HfS2, atomically thin sheet by HSE => computed band gap E_g 2.0 eV
rhombohedral KNbO3 (R3m), (0001) in-plane biaxial strain of -0.8% by GGA-PBE => lattice parameter a 5.689 angstrom, c lattice constant 7.087 angstrom, density 4.514 g/cm3, average nearest-neighbor distance 2.072 angstrom, d_min(O–first shell) 1.894 angstrom, longest center-to-vertex distance in the O coordination polyhedron 1.894 angstrom [measured: unstrained KNbO3 (Amm2): density = 4.59 g/cm³ (298 K)]
SnSiO4 (P2), -4.5% uniaxial strain along [010] by PBE0@PBE => computed E_g^dir 4.659 eV
ZnSe2O5 (C2/c) by PBE+D3(BJ) (remark: doubtful: it includes the strain energy of another functional's geometry) => formation enthalpy -0.8 eV per atom [measured: ZnSe2O5 (Pbcn): formation enthalpy = -888.3 kJ/mol (298 K, approximate, derived from dissolution enthalpy, acid solution calorimetry)]